Calculated properties

NaMg30AlO32 (space group P4/mmm) / r2SCAN / density 3.60 g/cm³ / energy above competing phases 13 meV/atom / cohesive energy 5.25 eV/atom